When As substituting for Se (site 3 of 4) in NbW2MoSe8 (P-6m2) (1 in 24) is calculated with PBE+D3(BJ) (remark: doubtful), the DOS near E_F (about ±0.4 eV) is 0.305 states/eV per atom.
When a neutral Zn-on-Hf antisite in C15 HfZn2 (Fd-3m) (24-atom cell) is calculated with PW91, the DOS near E_F (about ±0.4 eV) is 0.712 states/eV per atom.
When TaHf2Sr3O9 (P4/mmm) is calculated with r²SCAN (remark: doubtful: the average over energy may be far from the value at the Fermi level itself, and can even change the other way), the DOS near E_F (about ±0.4 eV) is 0.143 states/eV per atom.
When neutral antisite Al on the Co sublattice in Al2CoRu (P4/mmm) (cell size N_atoms = 32) is calculated with GGA-PBEsol, the DOS near E_F (about ±0.4 eV) is 0.534 states/eV per atom.
When Sn5Si4C3 (Cm) is calculated with DFT-LDA (remark: doubtful), the DOS near E_F (about ±0.4 eV) is 0.269 states/eV per atom.
When ScS (Immm) (at a (110) biaxial strain of -0.75%) is calculated with GGA-PBEsol, the DOS near E_F (about ±0.4 eV) is 0.500 states/eV per atom.
When substitutional Pb on the Ti site (site 1 of 2) in Ti3ZrN4 (C2/m) (8.33% Pb substitution) is calculated with GGA-PBEsol, the DOS near E_F (about ±0.4 eV) is 0.380 states/eV per atom.
When CuCo4IrMoW (Pm) is calculated with DFT-LDA, the DOS near E_F (about ±0.4 eV) is 0.904 states/eV per atom.
When Zr2Hf3N5 (R-3m) is calculated with r²SCAN, the DOS near E_F (about ±0.4 eV) is 0.307 states/eV per atom.
We ran r²SCAN on orthorhombic PtSi (Pnma) (at a (001) biaxial strain of -2%) and found that its DOS near E_F (about ±0.4 eV) is 0.233 states/eV per atom.
When AgMgN (Pnma) is calculated with RPBE, the DOS near E_F (about ±0.4 eV) is 0.155 states/eV per atom.
We ran GGA-PBE on Si2GeC (P-4m2) and found that its DOS near E_F (about ±0.4 eV) is 0.147 states/eV per atom.